DFT results

- K2CdSiSe4 in I-42m: LMBJ average electron effective mass 0.37 m_e
- Mg3ZnSe4 in R-3m: optB86b-vdW average electron effective mass 0.26 m_e
- MgZnTl2F6 in Fm-3m: LDA average electron effective mass 0.42 m_e
- Tl2Ti2O7 in C2/m: r²SCAN+D3(BJ)-ATM average electron effective mass 0.77 m_e